Relaxed structures from a DFT study of the reaction O-H* + W(NtBu)2(NMe2)2 → O-W(NtBu)2(NMe2)* + HNMe2 (first ligand exchange) on amorphous InGaZnO4 with 6.9 OH per nm²

They can include metastable forms, forms that only their symmetry keeps from distorting, and reference structures, such as a clean host or a free molecule. Many lattices were held, and may come from another functional. Learned potentials proposed many of the starting structures, and made any amorphous part.

A slab (12 C, 12 Ga, 44 H, 12 In, 4 N, 55 O, 1 W and 12 Zn atoms), relaxed in r2SCAN+rVV10 with the first 49 atoms held:
152
Lattice="10.829 0 0 0.3179 10.7511 0 0 0 32.5" pbc="T T F"
H 6.159 1.301 6.038
H 9.985 6.903 6
O 6.706 1.677 6.732
H 1.832 8.44 6.737
O 10.09 6.826 6.95
O 8.868 9.608 7.05
H 6.772 5.285 7.134
O 2.513 8.651 7.381
H 3.297 10.146 7.561
Zn 3.717 7.121 7.902
Zn 6.086 3.032 8.03
O 6.423 4.947 7.963
O 2.601 5.678 8.016
In 7.698 0.346 8.124
Zn 0.766 6.134 8.088
Ga 9.493 8.29 8.071
O 3.888 10.652 8.162
O 5.386 7.717 8.442
O 4.489 2.702 9.114
O 0.259 7.92 9.051
O 1.716 3.176 9.243
Zn 1.709 9.127 9.236
Ga 4.83 9.322 9.173
O 7.258 2.042 9.269
In 2.622 1.39 9.402
H 9.552 5.044 9.396
O 10.501 5.272 9.447
O 6.345 10.305 9.376
O 8.415 7.617 9.45
In 3.377 4.463 9.578
In 6.727 6.307 9.645
O 9.246 10.39 9.787
O 0.994 0.127 9.881
O 3.435 8.628 10.243
In 5.629 1.426 10.6
O 8.09 4.944 10.619
O 4.987 5.459 10.582
Ga 10.218 0.599 10.681
O 9.913 2.411 10.734
Zn 8.079 2.971 10.749
In 10.23 7.105 10.838
In 7.68 9.351 10.783
In 0.573 3.853 10.89
O 3.678 0.929 11.12
O 2.184 5.177 11.183
Zn 4.381 7.154 11.381
O 6.286 7.765 11.385
O 6.467 2.804 11.964
Zn 2.419 8.978 11.968
O 0.557 8.513 11.89
O 6.582 0.067 11.983
O 1.541 2.358 12.121
O 10.402 5.542 12.216
Zn 5.658 4.564 12.306
Ga 8.676 4.98 12.442
O 9.955 0.351 12.535
O 8.754 8.31 12.496
Ga 2.9 1.194 12.871
O 3.308 7.317 12.909
Ga 7.087 7.53 13.072
Ga 10.276 9.344 13.109
O 8.904 3.308 13.219
O 7.169 5.704 13.223
In 2.3 5.421 13.289
O 3.055 10.106 13.32
In 10.758 2.197 13.466
In 6.574 1.268 13.607
O 4.256 4.596 13.685
O 4.471 1.642 13.873
Zn 4.111 8.621 14.151
O 6.025 8.402 14.27
O 1.624 1.327 14.465
O 0.968 4.069 14.515
Ga 4.733 3.227 14.793
O 1.365 6.583 14.87
O 10.777 9.595 14.874
O 6.617 2.957 15.022
Ga 8.423 3.411 15.039
O 7.762 10.75 15.064
Zn 1.886 10.289 15.197
H 1.87 7.295 15.315
O 9.732 2.126 15.459
O 9.124 5.023 15.56
O 2.948 8.729 15.749
Ga 6.935 9.215 15.675
Zn 9.222 0.325 15.759
Ga 0.236 5.347 15.791
In 1.534 2.546 16.118
O 8.246 7.99 16.067
H 3.683 6.152 16.228
O 3.636 3.106 16.301
Zn 10.248 8.463 16.367
H 3.527 8.949 16.494
Ga 8.583 6.322 16.801
H 5.095 7.051 16.812
H 5.097 5.279 16.873
O 5.64 9.49 16.943
C 4.472 6.165 16.99
O 10.424 6.7 17.033
O 1.484 0.647 17.054
H 5.824 1.759 17.207
H 4.003 3.2 17.212
O 0.745 4.134 17.193
H 5.616 10.413 17.219
O 10.053 10.152 17.427
H 0.674 0.409 17.533
H 6.93 2.946 17.911
C 6.383 2.019 18.11
H 1.171 4.387 18.053
O 7.525 5.576 18.053
H 9.391 10.094 18.122
H 2.546 7.819 18.161
H 7.104 1.218 18.307
N 3.915 6.215 18.337
H 6.841 6.172 18.376
H 4.226 8.296 18.531
H 3.939 0.765 18.692
C 3.448 7.545 18.724
N 4.541 3.301 19.041
C 5.455 2.203 19.314
H 1.894 2.2 19.44
C 4.615 0.94 19.537
W 3.701 4.767 19.615
H 5.262 0.064 19.654
H 0.246 2.83 19.654
N 1.761 4.287 19.719
H 3.202 7.566 19.79
H 10.69 5.173 19.938
C 1.289 2.929 19.984
H 1.212 6.293 20.096
C 0.88 5.28 20.334
H 4.004 1.043 20.439
H 6.902 3.409 20.372
C 6.296 2.517 20.551
H 6.961 1.678 20.78
H 1.332 2.69 21.057
N 4.199 5.298 21.216
H 5.651 2.701 21.414
H 0.849 5.167 21.428
H 6.453 6.618 21.723
H 4.262 7.837 22.078
H 6.643 4.953 22.294
C 4.632 5.742 22.51
C 6.156 5.908 22.499
H 2.877 6.988 22.794
C 3.966 7.089 22.818
H 4.687 3.742 23.352
H 6.506 6.28 23.467
H 3.136 4.574 23.559
C 4.221 4.708 23.564
H 4.261 7.448 23.809
H 4.529 5.031 24.563

A slab (12 Ga, 14 H, 12 In, 55 O and 12 Zn atoms), relaxed in r2SCAN+rVV10 with the first 49 atoms held:
105
Lattice="10.829 0 0 0.3179 10.7511 0 0 0 32.5" pbc="T T F"
H 6.159 1.301 6.038
H 9.985 6.903 6
O 6.706 1.677 6.732
H 1.832 8.44 6.737
O 10.09 6.826 6.95
O 8.868 9.608 7.05
H 6.772 5.285 7.134
O 2.513 8.651 7.381
H 3.297 10.146 7.561
Zn 3.717 7.121 7.902
Zn 6.086 3.032 8.03
O 6.423 4.947 7.963
O 2.601 5.678 8.016
In 7.698 0.346 8.124
Zn 0.766 6.134 8.088
Ga 9.493 8.29 8.071
O 3.888 10.652 8.162
O 5.386 7.717 8.442
O 4.489 2.702 9.114
O 0.259 7.92 9.051
O 1.716 3.176 9.243
Zn 1.709 9.127 9.236
Ga 4.83 9.322 9.173
O 7.258 2.042 9.269
In 2.622 1.39 9.402
H 9.552 5.044 9.396
O 10.501 5.272 9.447
O 6.345 10.305 9.376
O 8.415 7.617 9.45
In 3.377 4.463 9.578
In 6.727 6.307 9.645
O 9.246 10.39 9.787
O 0.994 0.127 9.881
O 3.435 8.628 10.243
In 5.629 1.426 10.6
O 8.09 4.944 10.619
O 4.987 5.459 10.582
Ga 10.218 0.599 10.681
O 9.913 2.411 10.734
Zn 8.079 2.971 10.749
In 10.23 7.105 10.838
In 7.68 9.351 10.783
In 0.573 3.853 10.89
O 3.678 0.929 11.12
O 2.184 5.177 11.183
Zn 4.381 7.154 11.381
O 6.286 7.765 11.385
O 6.467 2.804 11.964
Zn 2.419 8.978 11.968
O 0.561 8.513 11.878
O 6.577 0.071 11.982
O 1.54 2.364 12.151
O 10.408 5.535 12.216
Zn 5.671 4.574 12.297
Ga 8.681 4.976 12.444
O 9.955 0.341 12.529
O 8.763 8.305 12.47
Ga 2.9 1.202 12.874
O 3.305 7.328 12.906
Ga 7.099 7.54 13.077
Ga 10.279 9.33 13.11
O 8.901 3.292 13.207
O 7.178 5.71 13.225
In 2.308 5.432 13.286
O 3.05 10.114 13.321
In 10.742 2.166 13.469
In 6.557 1.271 13.609
O 4.269 4.622 13.673
O 4.45 1.662 13.899
O 6.019 8.458 14.223
Zn 4.112 8.614 14.156
O 1.603 1.309 14.508
O 0.977 4.083 14.537
Ga 4.748 3.257 14.785
O 1.366 6.61 14.851
O 10.815 9.583 14.853
O 6.614 2.955 15.028
Ga 8.417 3.394 15.029
O 7.45 0.041 15.062
Zn 1.889 10.24 15.125
H 1.891 7.289 15.323
O 9.75 2.136 15.469
O 9.137 5.001 15.52
Ga 6.95 9.237 15.633
Zn 9.22 0.329 15.796
Ga 0.226 5.395 15.766
O 8.324 8.028 15.795
O 2.974 8.737 15.777
In 1.51 2.594 16.106
O 3.641 3.208 16.309
Zn 10.254 8.5 16.415
H 3.589 8.927 16.505
Ga 8.507 6.382 16.619
H 3.691 4.004 16.853
O 5.663 9.363 16.926
O 10.34 6.695 17
O 1.347 0.783 17.174
O 0.995 4.319 17.204
O 9.994 10.146 17.433
H 5.845 10.077 17.545
O 7.175 5.781 17.66
H 10.839 10.567 17.674
H 2.003 0.657 17.868
H 0.508 4.362 18.034
H 6.624 6.51 17.965

A slab (10 C, 12 Ga, 37 H, 12 In, 3 N, 55 O, 1 W and 12 Zn atoms), relaxed in r2SCAN+rVV10 with the first 49 atoms held:
142
Lattice="10.829 0 0 0.3179 10.7511 0 0 0 32.5" pbc="T T F"
H 6.159 1.301 6.038
H 9.985 6.903 6
O 6.706 1.677 6.732
H 1.831 8.44 6.737
O 10.09 6.826 6.95
O 8.868 9.608 7.05
H 6.772 5.285 7.134
O 2.513 8.651 7.381
H 3.297 10.146 7.561
Zn 3.717 7.121 7.902
Zn 6.086 3.032 8.03
O 6.423 4.947 7.963
O 2.601 5.678 8.016
In 7.698 0.346 8.124
Zn 0.766 6.134 8.088
Ga 9.493 8.29 8.071
O 3.888 10.652 8.162
O 5.386 7.717 8.442
O 4.489 2.702 9.114
O 0.259 7.92 9.051
O 1.716 3.176 9.243
Zn 1.709 9.127 9.236
Ga 4.83 9.322 9.173
O 7.258 2.042 9.269
In 2.622 1.39 9.402
H 9.552 5.044 9.396
O 10.501 5.272 9.447
O 6.345 10.305 9.376
O 8.415 7.617 9.45
In 3.377 4.463 9.578
In 6.727 6.307 9.645
O 9.246 10.389 9.787
O 0.994 0.127 9.881
O 3.435 8.629 10.243
In 5.629 1.426 10.6
O 8.09 4.944 10.619
O 4.987 5.459 10.582
Ga 10.218 0.599 10.681
O 9.913 2.411 10.734
Zn 8.079 2.971 10.749
In 10.23 7.105 10.838
In 7.68 9.351 10.783
In 0.573 3.853 10.89
O 3.678 0.929 11.12
O 2.184 5.177 11.183
Zn 4.381 7.154 11.381
O 6.287 7.765 11.385
O 6.467 2.804 11.964
Zn 2.419 8.977 11.968
O 0.569 8.511 11.876
O 6.578 0.069 11.978
O 1.541 2.371 12.133
O 10.396 5.526 12.217
Zn 5.646 4.567 12.317
Ga 8.672 4.953 12.445
O 8.782 8.309 12.434
O 9.949 0.352 12.527
Ga 2.902 1.189 12.872
O 3.307 7.307 12.911
Ga 7.144 7.518 13.058
Ga 10.288 9.342 13.095
O 7.171 5.692 13.226
O 8.896 3.304 13.279
In 2.287 5.415 13.299
O 3.078 10.092 13.331
In 10.75 2.181 13.464
In 6.583 1.286 13.59
O 4.251 4.593 13.713
O 4.476 1.634 13.854
Zn 4.134 8.606 14.14
O 6.042 8.41 14.226
O 1.639 1.318 14.457
O 0.91 4.058 14.566
Ga 4.716 3.195 14.802
O 10.87 9.625 14.825
O 1.336 6.556 14.863
O 7.541 0.027 14.973
O 6.596 2.916 15.065
Ga 8.403 3.371 15.103
Zn 1.948 10.274 15.203
H 1.878 7.262 15.282
O 9.774 2.114 15.503
O 8.515 7.908 15.478
Ga 7.18 9.167 15.492
H 6.102 6.661 15.623
O 2.949 8.641 15.731
Zn 9.299 0.294 15.757
O 9.055 4.906 15.821
Ga 0.173 5.339 15.828
In 1.427 2.509 16.121
Zn 10.357 8.385 16.212
O 3.588 2.987 16.288
O 6.435 6.431 16.502
H 3.392 8.636 16.589
Ga 8.401 6.447 16.731
H 3.173 5.822 16.873
O 1.406 0.605 17.037
H 3.775 3.574 17.028
O 10.375 6.69 17.002
O 6.238 9.186 17.058
H 4.832 5.238 17.178
O 0.937 4.202 17.261
O 10.014 10.019 17.371
H 0.612 0.318 17.516
C 3.949 5.68 17.64
H 0.36 4.144 18.031
H 9.33 9.896 18.037
N 4.303 6.943 18.258
W 6.101 7.777 18.271
H 3.526 5 18.4
H 2.247 7.378 18.404
N 7.729 6.797 18.575
H 10.042 5.416 18.78
H 5.173 0.486 18.954
C 3.157 7.433 19.02
H 10.194 7.795 19.197
H 8.654 4.424 19.329
H 3.303 8.466 19.327
H 3.927 10.601 19.469
C 9.326 5.249 19.588
N 5.879 8.751 19.707
C 4.584 0.192 19.826
C 8.531 6.545 19.792
H 2.981 6.817 19.916
C 9.505 7.699 20.04
H 8.952 8.634 20.163
H 7.593 10.706 20.289
H 4.428 1.068 20.464
H 9.872 4.984 20.499
C 5.628 9.84 20.61
H 6.895 5.554 20.814
H 10.09 7.527 20.95
C 7.62 6.352 21.007
C 6.968 10.38 21.125
H 7.068 7.263 21.236
H 3.813 8.985 21.456
H 7.508 9.616 21.689
H 6.475 0.486 21.781
C 4.78 9.362 21.794
H 8.217 6.074 21.881
H 5.291 8.563 22.337
H 4.603 10.192 22.484

A slab (10 C, 12 Ga, 37 H, 12 In, 3 N, 55 O, 1 W and 12 Zn atoms), relaxed in r2SCAN+rVV10 with the first 49 atoms held:
142
Lattice="10.829 0 0 0.3179 10.7511 0 0 0 32.5" pbc="T T F"
H 6.159 1.301 6.038
H 9.985 6.903 6
O 6.706 1.677 6.732
H 1.831 8.44 6.737
O 10.09 6.826 6.95
O 8.868 9.608 7.05
H 6.772 5.285 7.134
O 2.513 8.651 7.381
H 3.297 10.146 7.561
Zn 3.717 7.121 7.902
Zn 6.086 3.032 8.03
O 6.423 4.947 7.963
O 2.601 5.678 8.016
In 7.698 0.346 8.124
Zn 0.766 6.134 8.088
Ga 9.493 8.29 8.071
O 3.888 10.652 8.162
O 5.386 7.717 8.442
O 4.489 2.702 9.114
O 0.259 7.92 9.051
O 1.716 3.176 9.243
Zn 1.709 9.127 9.236
Ga 4.83 9.322 9.173
O 7.258 2.042 9.269
In 2.622 1.39 9.402
H 9.552 5.044 9.396
O 10.501 5.272 9.447
O 6.345 10.305 9.376
O 8.415 7.617 9.45
In 3.377 4.463 9.578
In 6.727 6.307 9.645
O 9.246 10.389 9.787
O 0.994 0.127 9.881
O 3.435 8.629 10.243
In 5.629 1.426 10.6
O 8.09 4.944 10.619
O 4.987 5.459 10.582
Ga 10.218 0.599 10.681
O 9.913 2.411 10.734
Zn 8.079 2.971 10.749
In 10.23 7.105 10.838
In 7.68 9.351 10.783
In 0.573 3.853 10.89
O 3.678 0.929 11.12
O 2.184 5.177 11.183
Zn 4.381 7.154 11.381
O 6.287 7.765 11.385
O 6.467 2.804 11.964
Zn 2.419 8.977 11.968
O 0.569 8.51 11.878
O 6.576 0.068 11.978
O 1.541 2.37 12.132
O 10.396 5.527 12.217
Zn 5.649 4.568 12.314
Ga 8.673 4.954 12.445
O 8.781 8.31 12.434
O 9.949 0.352 12.527
Ga 2.9 1.19 12.872
O 3.306 7.31 12.91
Ga 7.143 7.518 13.059
Ga 10.287 9.342 13.096
O 7.171 5.692 13.225
O 8.893 3.302 13.275
In 2.29 5.415 13.299
O 3.075 10.093 13.332
In 10.749 2.183 13.463
In 6.577 1.284 13.592
O 4.254 4.595 13.707
O 4.471 1.634 13.863
Zn 4.131 8.608 14.141
O 6.038 8.41 14.225
O 1.637 1.319 14.457
O 0.904 4.059 14.559
Ga 4.715 3.201 14.801
O 10.865 9.624 14.827
O 1.362 6.546 14.878
O 7.534 0.026 14.978
O 6.594 2.914 15.065
Ga 8.4 3.368 15.099
Zn 1.942 10.274 15.199
H 1.893 7.258 15.299
O 9.773 2.113 15.499
O 8.509 7.899 15.471
Ga 7.177 9.163 15.492
H 6.092 6.679 15.641
O 2.955 8.65 15.74
Zn 9.295 0.296 15.757
O 9.056 4.902 15.815
Ga 0.176 5.342 15.825
In 1.423 2.511 16.118
Zn 10.343 8.39 16.219
O 3.578 3.024 16.285
O 6.427 6.431 16.515
H 3.399 8.673 16.597
Ga 8.398 6.434 16.723
O 1.401 0.608 17.034
H 3.727 3.667 16.987
H 3.186 5.831 17.021
O 10.372 6.692 16.993
O 6.241 9.172 17.06
O 0.937 4.206 17.258
H 4.848 5.237 17.302
O 9.991 10.021 17.375
H 0.613 0.327 17.526
C 3.975 5.688 17.775
H 0.352 4.151 18.023
H 9.289 9.911 18.025
W 6.139 7.783 18.3
N 4.346 6.957 18.372
H 3.565 5.016 18.549
H 2.307 7.453 18.535
N 7.746 6.759 18.571
H 10.181 5.531 18.82
H 6.411 0.432 18.865
C 3.222 7.472 19.147
H 8.826 4.421 19.21
H 10.112 7.889 19.317
H 3.957 0.033 19.512
H 3.403 8.494 19.466
C 9.426 5.267 19.563
N 6.04 8.808 19.717
C 8.532 6.493 19.795
C 6.676 0.254 19.911
H 3.032 6.848 20.034
H 8.022 10.631 19.955
C 9.416 7.693 20.138
H 8.796 8.578 20.299
H 6.636 1.202 20.455
H 9.923 4.977 20.494
C 6.025 9.991 20.537
C 4.61 10.585 20.534
H 6.964 5.304 20.699
C 7.586 6.168 20.956
H 9.995 7.509 21.049
H 3.903 9.906 21.015
H 4.288 0.775 21.091
H 6.93 7.009 21.179
H 8.16 5.924 21.855
H 7.454 9.255 22.006
C 6.441 9.662 21.973
H 5.76 8.927 22.411
H 6.413 10.567 22.588

A slab (10 C, 12 Ga, 37 H, 12 In, 3 N, 55 O, 1 W and 12 Zn atoms), relaxed in r2SCAN+rVV10 with the first 49 atoms held:
142
Lattice="10.829 0 0 0.3179 10.7511 0 0 0 32.5" pbc="T T F"
H 6.159 1.301 6.038
H 9.985 6.903 6
O 6.706 1.677 6.732
H 1.831 8.44 6.737
O 10.09 6.826 6.95
O 8.868 9.608 7.05
H 6.772 5.285 7.134
O 2.513 8.651 7.381
H 3.297 10.146 7.561
Zn 3.717 7.121 7.902
Zn 6.086 3.032 8.03
O 6.423 4.947 7.963
O 2.601 5.678 8.016
In 7.698 0.346 8.124
Zn 0.766 6.134 8.088
Ga 9.493 8.29 8.071
O 3.888 10.652 8.162
O 5.386 7.717 8.442
O 4.489 2.702 9.114
O 0.259 7.92 9.051
O 1.716 3.176 9.243
Zn 1.709 9.127 9.236
Ga 4.83 9.322 9.173
O 7.258 2.042 9.269
In 2.622 1.39 9.402
H 9.552 5.044 9.396
O 10.501 5.272 9.447
O 6.345 10.305 9.376
O 8.415 7.617 9.45
In 3.377 4.463 9.578
In 6.727 6.307 9.645
O 9.246 10.389 9.787
O 0.994 0.127 9.881
O 3.435 8.629 10.243
In 5.629 1.426 10.6
O 8.09 4.944 10.619
O 4.987 5.459 10.582
Ga 10.218 0.599 10.681
O 9.913 2.411 10.734
Zn 8.079 2.971 10.749
In 10.23 7.105 10.838
In 7.68 9.351 10.783
In 0.573 3.853 10.89
O 3.678 0.929 11.12
O 2.184 5.177 11.183
Zn 4.381 7.154 11.381
O 6.287 7.765 11.385
O 6.467 2.804 11.964
Zn 2.419 8.977 11.968
O 0.569 8.511 11.876
O 6.578 0.068 11.978
O 1.54 2.371 12.133
O 10.396 5.527 12.217
Zn 5.646 4.567 12.316
Ga 8.672 4.954 12.445
O 8.782 8.309 12.434
O 9.95 0.353 12.527
Ga 2.901 1.19 12.871
O 3.307 7.309 12.911
Ga 7.143 7.518 13.058
Ga 10.288 9.342 13.094
O 7.171 5.692 13.226
O 8.895 3.304 13.278
In 2.286 5.417 13.298
O 3.076 10.093 13.331
In 10.751 2.185 13.467
In 6.581 1.285 13.592
O 4.25 4.593 13.711
O 4.475 1.633 13.855
Zn 4.133 8.608 14.142
O 6.04 8.408 14.227
O 1.639 1.321 14.457
O 0.909 4.059 14.564
Ga 4.714 3.197 14.8
O 10.868 9.625 14.824
O 1.336 6.558 14.862
O 7.534 0.027 14.981
O 6.594 2.916 15.064
Ga 8.4 3.372 15.101
Zn 1.946 10.274 15.196
H 1.878 7.26 15.286
O 9.771 2.114 15.501
O 8.512 7.907 15.479
Ga 7.176 9.165 15.496
H 6.1 6.668 15.629
O 2.952 8.646 15.736
Zn 9.296 0.294 15.758
O 9.053 4.907 15.817
Ga 0.172 5.34 15.825
In 1.429 2.508 16.123
Zn 10.354 8.385 16.211
O 3.588 2.99 16.287
O 6.432 6.429 16.507
H 3.395 8.664 16.594
Ga 8.399 6.445 16.73
H 3.18 5.853 16.873
O 1.406 0.604 17.036
H 3.774 3.58 17.026
O 10.374 6.689 16.998
O 6.228 9.175 17.057
H 4.826 5.238 17.178
O 0.937 4.203 17.258
O 10.014 10.018 17.37
H 0.611 0.316 17.514
C 3.947 5.683 17.643
H 0.364 4.147 18.031
H 9.333 9.894 18.039
N 4.314 6.926 18.294
W 6.105 7.772 18.278
H 3.505 4.995 18.385
H 2.272 7.42 18.445
N 7.737 6.794 18.576
H 10.052 5.418 18.771
H 5.1 0.464 18.906
C 3.175 7.4 19.074
H 10.209 7.795 19.184
H 8.676 4.423 19.345
H 3.352 8.402 19.458
H 3.889 10.555 19.494
C 9.346 5.253 19.588
N 5.89 8.756 19.708
C 4.55 0.179 19.807
C 8.546 6.548 19.788
H 2.964 6.725 19.918
C 9.518 7.706 20.027
H 8.963 8.641 20.138
H 7.262 0.011 20.161
H 4.395 1.066 20.427
H 9.903 5.001 20.495
C 5.65 9.865 20.591
H 6.919 5.557 20.825
H 10.102 7.546 20.94
C 7.642 6.358 21.009
C 6.998 10.448 21.033
H 7.09 7.27 21.237
H 3.892 8.995 21.537
H 7.577 9.713 21.596
H 6.514 0.57 21.67
C 4.864 9.404 21.822
H 8.245 6.086 21.881
H 5.415 8.632 22.365
H 4.696 10.249 22.496

A slab (10 C, 12 Ga, 37 H, 12 In, 3 N, 55 O, 1 W and 12 Zn atoms), relaxed in r2SCAN+rVV10 with the first 49 atoms held:
142
Lattice="10.829 0 0 0.3179 10.7511 0 0 0 32.5" pbc="T T F"
H 6.159 1.301 6.038
H 9.985 6.903 6
O 6.706 1.677 6.732
H 1.832 8.44 6.737
O 10.09 6.826 6.95
O 8.868 9.608 7.05
H 6.772 5.285 7.134
O 2.513 8.651 7.381
H 3.297 10.146 7.561
Zn 3.717 7.121 7.902
Zn 6.086 3.032 8.03
O 6.423 4.947 7.963
O 2.601 5.678 8.016
In 7.698 0.346 8.124
Zn 0.766 6.134 8.088
Ga 9.493 8.29 8.071
O 3.888 10.652 8.162
O 5.386 7.717 8.442
O 4.489 2.702 9.114
O 0.259 7.92 9.051
O 1.716 3.176 9.243
Zn 1.709 9.127 9.236
Ga 4.83 9.322 9.173
O 7.258 2.042 9.269
In 2.622 1.39 9.402
H 9.552 5.044 9.396
O 10.501 5.272 9.447
O 6.345 10.305 9.376
O 8.415 7.617 9.45
In 3.377 4.463 9.578
In 6.727 6.307 9.645
O 9.246 10.39 9.787
O 0.994 0.127 9.881
O 3.435 8.628 10.243
In 5.629 1.426 10.6
O 8.09 4.944 10.619
O 4.987 5.459 10.582
Ga 10.218 0.599 10.681
O 9.913 2.411 10.734
Zn 8.079 2.971 10.749
In 10.23 7.105 10.838
In 7.68 9.351 10.783
In 0.573 3.853 10.89
O 3.678 0.929 11.12
O 2.184 5.177 11.183
Zn 4.381 7.154 11.381
O 6.286 7.765 11.385
O 6.467 2.804 11.964
Zn 2.419 8.978 11.968
O 0.568 8.509 11.881
O 6.577 0.068 11.981
O 1.539 2.369 12.132
O 10.398 5.531 12.218
Zn 5.653 4.569 12.311
Ga 8.675 4.957 12.443
O 8.778 8.311 12.44
O 9.95 0.352 12.528
Ga 2.899 1.193 12.873
O 3.306 7.314 12.91
Ga 7.139 7.517 13.06
Ga 10.287 9.341 13.099
O 7.174 5.691 13.227
O 8.898 3.306 13.268
In 2.29 5.419 13.297
O 3.066 10.097 13.331
In 10.75 2.185 13.469
In 6.569 1.278 13.599
O 4.258 4.606 13.703
O 4.466 1.64 13.871
Zn 4.12 8.613 14.149
O 6.027 8.401 14.22
O 1.641 1.327 14.461
O 0.908 4.063 14.556
Ga 4.723 3.214 14.797
O 10.847 9.626 14.836
O 1.36 6.554 14.871
O 7.493 0.024 15.017
O 6.597 2.915 15.056
Ga 8.4 3.371 15.09
Zn 1.925 10.281 15.196
H 1.89 7.256 15.306
O 9.761 2.108 15.491
O 8.481 7.899 15.504
Ga 7.141 9.152 15.508
H 6.092 6.662 15.668
Zn 9.268 0.298 15.762
O 9.057 4.903 15.806
Ga 0.177 5.347 15.817
O 2.958 8.677 15.755
In 1.452 2.523 16.12
Zn 10.322 8.4 16.24
O 3.596 3.079 16.291
O 6.4 6.386 16.544
H 3.408 8.767 16.604
Ga 8.396 6.418 16.733
H 3.717 3.787 16.936
H 4.338 5.752 16.864
O 1.413 0.622 17.037
O 10.375 6.691 16.987
O 6.142 9.102 17.04
O 0.939 4.212 17.25
O 9.987 10.035 17.384
H 0.622 0.349 17.529
H 2.753 6.285 17.49
C 3.752 5.922 17.767
H 0.362 4.16 18.021
H 9.301 9.931 18.052
H 3.595 4.97 18.308
W 6.158 7.742 18.32
N 7.786 6.747 18.575
N 4.416 6.871 18.643
H 6.612 0.37 18.826
H 10.243 5.564 18.838
H 4.131 0.029 19.15
H 8.909 4.419 19.197
H 10.107 7.924 19.365
C 9.485 5.274 19.569
H 2.616 7.511 19.553
N 6.106 8.797 19.713
C 8.562 6.476 19.803
C 3.585 7.067 19.826
C 6.753 0.242 19.903
H 8.08 10.614 20.091
C 9.412 7.691 20.178
C 4.618 10.622 20.218
H 3.376 6.1 20.308
H 6.66 1.217 20.39
H 8.767 8.555 20.358
H 9.976 4.983 20.503
H 4.086 7.711 20.545
C 6.014 10.025 20.457
H 3.838 9.959 20.599
H 4.215 0.832 20.733
H 6.993 5.257 20.666
C 7.605 6.119 20.947
H 9.991 7.5 21.087
H 6.941 6.953 21.181
H 8.173 5.864 21.847
C 6.244 9.77 21.948
H 7.235 9.343 22.119
H 5.497 9.073 22.338
H 6.169 10.706 22.509

A slab (10 C, 12 Ga, 37 H, 12 In, 3 N, 55 O, 1 W and 12 Zn atoms), relaxed in r2SCAN+rVV10 with the first 49 atoms held:
142
Lattice="10.829 0 0 0.3179 10.7511 0 0 0 32.5" pbc="T T F"
H 6.159 1.301 6.038
H 9.985 6.903 6
O 6.706 1.677 6.732
H 1.832 8.44 6.737
O 10.09 6.826 6.95
O 8.868 9.608 7.05
H 6.772 5.285 7.134
O 2.513 8.651 7.381
H 3.297 10.146 7.561
Zn 3.717 7.121 7.902
Zn 6.086 3.032 8.03
O 6.423 4.947 7.963
O 2.601 5.678 8.016
In 7.698 0.346 8.124
Zn 0.766 6.134 8.088
Ga 9.493 8.29 8.071
O 3.888 10.652 8.162
O 5.386 7.717 8.442
O 4.489 2.702 9.114
O 0.259 7.92 9.051
O 1.716 3.176 9.243
Zn 1.709 9.127 9.236
Ga 4.83 9.322 9.173
O 7.258 2.042 9.269
In 2.622 1.39 9.402
H 9.552 5.044 9.396
O 10.501 5.272 9.447
O 6.345 10.305 9.376
O 8.415 7.617 9.45
In 3.377 4.463 9.578
In 6.727 6.307 9.645
O 9.246 10.39 9.787
O 0.994 0.127 9.881
O 3.435 8.628 10.243
In 5.629 1.426 10.6
O 8.09 4.944 10.619
O 4.987 5.459 10.582
Ga 10.218 0.599 10.681
O 9.913 2.411 10.734
Zn 8.079 2.971 10.749
In 10.23 7.105 10.838
In 7.68 9.351 10.783
In 0.573 3.853 10.89
O 3.678 0.929 11.12
O 2.184 5.177 11.183
Zn 4.381 7.154 11.381
O 6.286 7.765 11.385
O 6.467 2.804 11.964
Zn 2.419 8.978 11.968
O 0.575 8.5 11.874
O 6.576 0.071 11.972
O 1.543 2.363 12.128
O 10.406 5.533 12.224
Zn 5.671 4.582 12.295
Ga 8.673 4.978 12.443
O 8.781 8.316 12.411
O 9.963 0.347 12.53
Ga 2.887 1.192 12.869
O 3.29 7.322 12.908
Ga 7.138 7.56 13.133
Ga 10.28 9.332 13.067
O 8.899 3.275 13.179
O 7.17 5.714 13.223
In 2.281 5.447 13.283
O 3.017 10.112 13.339
In 10.758 2.185 13.45
In 6.502 1.248 13.599
O 4.249 4.627 13.662
O 4.425 1.656 13.903
O 5.97 8.528 14.198
Zn 4.077 8.623 14.159
O 1.628 1.341 14.487
O 0.97 4.082 14.54
Ga 4.716 3.262 14.769
O 1.281 6.63 14.847
O 10.805 9.615 14.825
O 7.414 0.029 15.04
O 6.581 2.93 15.025
Ga 8.386 3.325 14.986
O 8.341 7.847 15.225
Zn 1.875 10.303 15.21
H 1.836 7.293 15.314
O 9.747 2.11 15.447
O 9.118 4.913 15.484
Ga 7.046 9.164 15.574
Zn 9.231 0.311 15.66
Ga 0.175 5.365 15.755
O 2.903 8.706 15.766
In 1.498 2.587 16.114
Zn 10.213 8.372 16.151
O 3.621 3.215 16.303
Ga 8.385 6.363 16.369
H 3.372 8.791 16.605
H 3.693 4.002 16.857
O 10.183 6.675 16.94
O 1.36 0.712 17.048
O 0.958 4.32 17.202
O 6.181 8.895 17.158
O 9.546 9.905 17.247
O 6.894 6.031 17.307
H 5.795 1.847 17.403
H 6.413 6.877 17.363
H 7.556 3.464 17.513
H 0.729 0.59 17.777
H 6.707 9.188 17.919
H 0.502 4.353 18.05
H 9.154 2.981 18.15
C 8.079 2.947 18.331
C 6.152 1.517 18.387
N 7.609 1.572 18.429
H 5.789 0.506 18.563
W 8.747 0.045 18.847
H 5.722 2.185 19.148
H 1.607 2.173 19.24
H 7.846 3.513 19.245
H 7.463 7.076 19.492
N 10.213 0.704 19.609
H 2.207 10.466 19.705
N 8.092 9.685 19.82
H 5.593 8.744 19.918
H 0.393 3.119 20.147
C 1.11 2.294 20.207
H 9 7.243 20.352
C 7.917 7.355 20.445
C 0.386 1 20.605
C 1.707 10.594 20.669
C 7.57 8.798 20.827
C 6.048 8.978 20.885
H 1.186 9.665 20.917
H 1.868 2.554 20.951
H 5.795 10.008 21.148
H 7.558 6.662 21.213
H 2.149 0.033 21.433
H 5.616 8.31 21.637
H 9.808 2.003 21.913
C 10.545 1.197 21.968
H 9.267 8.991 22.156
C 8.185 9.137 22.187
H 10.032 0.284 22.272
H 7.981 10.178 22.451
H 0.458 1.453 22.73
H 7.771 8.491 22.968
